Calculated properties

indium(III) phosphide (P6₃mc) (WZ, (0001)[2-1-10] shear loading, other σij = 0) was studied in DFT (PBEsol) (remark: the same calculation in r2SCAN missed its lab check), where its theoretical strength in shear τth (first local maximum of the Cauchy stress) equals 4.98 GPa.
the gas-phase dissociative electron attachment e⁻ + Cr(CO)4(PH3) → Cr(CO)4⁻ + PH3 was studied in ωB97M-V//ωB97X-D3(BJ) (remark: not checked against measurements), where its reaction threshold energy from thermochemistry at 0 K equals -0.24 eV.
Within r2SCAN meta-GGA, hafnium diboride (P6/mmm) (structure type AlB₂, tensile axis ∥ [0001], other σij = 0) (remark: this method missed its lab check) is found to have a tensile σ_ideal (first true-stress peak) of 58.8 GPa and a σ_ideal/E of 0.140.
Within r2SCAN + T-matrix and Boltzmann transport, substitutional Mo on the Zn site in wurtzite zinc(II) oxide (P6₃mc) (defects with charge +2 and 2 unpaired electrons, no phonon scattering by free carriers, mean over crystal directions) (remark: this method missed its lab check on dopants that give free carriers; the defect's scattering is probably a little low; leaves out scattering by the defect's spin or reorientation; rough, as an atom is too loosely held to be harmonic; its structure depends on the supercell's size) is found to have a number density of defects degrading the 300 K lattice thermal conductivity by 10% of 7.2e+18 per cm³ and a number density of defects degrading the 300 K lattice thermal conductivity by 50% of 1.3e+20 per cm³.
Within r2SCAN meta-GGA, O on N's site next to a vacancy of Ga in wurtzite GaN (P63mc) (net spin 1 μB at charge +1 and 2 μB at charge 0) (remark: the spin is unsure; may be a broken-symmetry spin state; such barriers missed their lab check, and real ones can be far lower) is found to have a classical electron capture barrier at charge +1 from the configuration coordinate diagram of 2.32 eV, an activation barrier for capture of an electron at charge +1, Marcus model of 2.32 eV, a classical thermal barrier for hole capture from the 1D configuration-coordinate model, starting charge state 0 of 0.01 eV and an Eb (Marcus), hole capture, q = 0 of 0.01 eV.
the surface step BH₂OC(CF₃)(CHC(CF₃)(O))* → BHOC(CF₃)(CHC(CF₃)(O))* + H* on the Ir(100) surface was studied in optB88-vdW//rev-vdW-DF2 (remark: the same calculation in rev-vdW-DF2 missed its lab check; a lower, chelated state may have been missed), where its reaction barrier measured from the adsorbed reactant equals 0.02 eV.
Within harmonic transition-state theory on rev-vdW-DF2, the TiCl* → Ti* + Cl* elementary step on the (110) facet of Al₃Ti (Al termination, 5.7 Al(CH₃)/nm² precoverage) (cell cross-section 1.4 nm^2) (remark: this method missed its lab check on clean surfaces' barriers; the layer rearranges into a lower form than its reference; an adsorbed state may be short-lived; the layer has a lower arrangement that the search missed; the search may have missed a lower arrangement of the layer; no saddle, and the path may rise further) is found to have a log₁₀(k_−1/s⁻¹), reverse step, per site with θ = 1 for each reacting adsorbate, T = 300 °C of 6.9.
the reactant complex of the gas-phase ligand exchange HfH3Cl + AlH3 → HfH4 + AlH2Cl (singlet) was studied in ωB97X-D3(BJ), where its Mayer bond order for the additional inter-reactant H-Al bond equals 0.61 and its total Hirshfeld charge of the reactant 1 fragment equals -0.11 e.
A Zn atom (bonded to 4 O; 3.36 Å from the defect) at an O vacancy with one H 2.0 Å away (charge -1; as H on metal; the missing O was bonded to 1 In, 1 Ga and 1 Zn; the metals nearest to the vacant site are Zn at 1.6 Å, Ga at 1.7 Å, In at 2.3 Å, Zn at 3.4 Å and In at 3.4 Å) in amorphous In-Ga-Zn-O (In:Ga:Zn = 5:1:6) was studied in r2SCAN meta-GGA (remark: such values missed their lab check; a learned potential made the glass; it may ionize in a larger cell; metals trap two of the electrons, and in HSE06 such forms are almost never as stable as charge +1), where its C_Q(⁶⁷Zn) equals 41.0 MHz and its ηQ equals 0.63.
As on Ga's site near the interface of Al2O3 on As-terminated In0.5Ga0.5As(001) (5.4 Å into the In0.5Ga0.5As from interface 2, the lower As-terminated (001) face of In0.5Ga0.5As against Al2O3, at a site bonded to 4 As) was studied in r2SCAN meta-GGA (remark: one site in one model; one charge is only metastable; the same calculation in HSE06 missed its lab check), where its +2/+1 CTL relative to the In₀.₅Ga₀.₅As VBM equals -0.19 eV and its 0/-1 CTL relative to the In₀.₅Ga₀.₅As VBM equals 0.90 eV.
Within DD-RSH-CAM, substitutional vanadium on the Mg site in magnesium aluminum oxide spinel (remark: less sure for a partly filled d or f shell; the host's gap may be too wide; this method missed its lab check) is found to have a (0/−1) CTL above the VBM of 8.99 eV and a (0/−1) CTL below the CBM of 0.24 eV.
the reaction RhF6(g) + 3 Zn(C2H5)2(g) → Rh(s) + 3 ZnF2(g) + 3 C2H4(g) + 3 C2H6(g) was studied in CCSD(T) with measured sublimation enthalpies, where its enthalpy of reaction at 298 K equals -11.38 eV.
Within LAK on r2SCAN geometries, a Zn atom (bonded to 4 O; 3.70 Å from the defect) at an O vacancy (charge +2; the missing O was bonded to 2 In, 1 Ga and 1 Zn; nearest metals Zn at 2.3 Å, Ga at 2.3 Å, In at 2.4 Å, In at 2.4 Å and Zn at 3.7 Å) in a-InGaZnO₄ (cooling rate 3 K/ps) (remark: such values missed their lab check; a learned potential made the glass) is found to have a C_Q(⁶⁷Zn) of 29.1 MHz.
gaseous Co(MeCp)2 (name: bis(methylcyclopentadienyl)cobalt) was studied in G0W0@ωB97X-D3(BJ)//ωB97X-D3(BJ) (remark: not checked against measurements), where its vertical ionization energy from occupied level 13 (counted from the HOMO, degenerate levels as one) equals 9.2 eV, its vertical ionization energy from occupied level 14 (counted from the HOMO, degenerate levels as one) equals 10.1 eV, its vertical ionization energy from occupied level 15 (counted from the HOMO, degenerate levels as one) equals 12.1 eV, its vertical ionization energy from occupied level 16 (counted from the HOMO, degenerate levels as one) equals 12.3 eV, its vertical ionization energy from occupied level 17 (counted from the HOMO, degenerate levels as one) equals 12.6 eV and its vertical ionization energy from occupied level 18 (counted from the HOMO, degenerate levels as one) equals 13.2 eV.
the Ir(111)/Pca2_1-Hf₀.₅Zr₀.₅O₂(111)/Ir(111) junction in short circuit (6 cation planes thick, ordered alloy, fcc Ir strained to fit the film, abrupt single-domain model, polarization counted from cubic fluorite, with 1/2 N added for each outermost cation at its top interface, polarized away from the top interface) was studied in LDA on r2SCAN+rVV10 geometries (remark: not checked against measurements; includes any change in the interface's reconstruction), where its formation energy with respect to the stoichiometric interface and N₂ at 0 K, without corrections equals 0.01 eV per N added.
an extra Ga atom in low-density amorphous SiO₂ (in the 0 charge state, mean over the most stable site of each cell) was studied in HSE06 on r2SCAN geometries (remark: not checked against measurements; the glass is a bond-switching model), where its solution energy referenced to the isolated Ga atom equals -0.11 eV.
Sb on Sn's site in rutile SnO2 (P42/mnm) (in its lowest form at each charge) was studied in HSE06 hybrid DFT (remark: not checked against measurements), where its minimum principal component of the elastic dipole tensor, charge state +1, Fermi level at the valence band maximum (positive for expansion) equals -6.1 eV, its middle of the three eigenvalues of the elastic dipole P, charge state q = +1, Fermi level pinned at the VBM, P > 0 for expansion equals -4.0 eV and its highest principal component of the elastic dipole tensor, P_max (charge state +1, Fermi level at the valence band maximum, positive for expansion of the host) equals -1.1 eV.
Within DFT (PBEsol), the band of the antisymmetric C-H stretch of CH2 bonded to C and Ga (mixed with the antisymmetric C-H stretch of CH3 bonded to C; one mode per cell) at the reacting site after the step O-H* + GaEt3 → O-GaEt2* + C2H6 on hydroxylated (-111) surface of monoclinic HfO₂ with 2.3 terminal OH/nm² and 2.3 bridging OH/nm² (supercell cross-section 1.3 nm²) (remark: not checked against measurements; the product may have lower forms; rough, from few k-points) is found to have an integrated IR absorption intensity per cell, summed over both in-plane polarisations of 0.6 km/mol.
Within r2SCAN meta-GGA, an O atom (bonded to 1 Ga and 2 Zn; 3.50 Å from the defect) at an O vacancy holding one H (charge -1; as H on metal; the missing O was bonded to 2 Ga and 1 Zn; nearest metals Ga at 1.5 Å, Ga at 1.6 Å, Zn at 2.0 Å, Ga at 3.5 Å and Zn at 3.5 Å) in amorphous In-Ga-Zn-O (In:Ga:Zn = 1:3:2) (remark: such values missed their lab check; a learned potential made the glass; metals trap two of the electrons, and in HSE06 such forms are almost never as stable as charge +1) is found to have a ¹⁷O QCC (C_Q) of 4.54 MHz and a ηQ of 0.79.
Interstitial Mn in zinc-blende SiGe (F-43m) (an ordered alloy, charge 0, spin 3/2, about C3v symmetry, nucleus: Ge with 4 Si at 2.40 to 2.48 Å and 1 Mn at 2.77 Å, 2.77 Å from the atom with the most spin, mean of 3 alike) was studied in HSE06 hybrid DFT (remark: the ground state is unsure; the isotropic part lacks core polarization), where its ⁷³Ge Fermi contact hyperfine interaction equals -3.08 MHz and its ⁷³Ge anisotropic hf coupling A_aniso (A∥ = A_iso + 2A_aniso) equals -0.63 MHz.
Substitutional Pt on the Ga site in Ga₇AlAs₈ (gallium aluminum arsenide) (F-43m) (ordered alloy structure, 4a position with 4 bonds to As averaging 2.46 Å in the host, growth conditions minimizing the defect formation energy, μ − μ(element) = -1.24 eV for Pt and -0.64 eV for Ga) was studied in r2SCAN with HSE06 band edges (remark: the defect may not keep this charge in a larger cell; not checked against measurements), where its defect formation energy at the valence band maximum (q = -3) equals 6.39 eV.
The band of the bend of CH bonded to two C and Hf (mixed with the C-C stretch of CH bonded to two C and Hf; the 2nd highest in wavenumber of 6 such; 3 modes per cell) at the reacting site after the step Si-H* + Hf(MeCp)2Me(OMe) → Si-Hf(MeCp)2(OMe)* + CH4 on H-passivated Si(100)-2×1 surface made up of H–Si–Si–H dimers (supercell cross-section 1.2 nm²) was studied in r2SCAN+rVV10 (remark: the product may have lower forms), where its proportion of the band due to the named motion equals 68 %.
Within HSE06 on r2SCAN+rVV10 geometries, polar orthorhombic (Pca21) ZrO2 with Y on 9.38% of the cation sites and V on 9.38% of the cation sites (stress-free, one quasi-random Zr26Y3V3O64 cell, uniform polarization reversal with oxygen crossing the cation planes, through Pbcm) (remark: the polar phase is strongly distorted) is found to have a calculated Eg (at the transition state) of 3.28 eV.
Within LAK ΔSCF on r2SCAN geometries, an O atom (neighbours Ga at 1.90 Å (which has 5 O), Ga at 1.90 Å (5 O), Ga at 1.95 Å (6 O)) in amorphous Ga2O3 (defect-free, quenched sample 8) (remark: not checked against measurements; a learned potential made the glass) is found to have a ΔBE(O 1s) relative to the O mean in the defect-free film of -0.56 eV.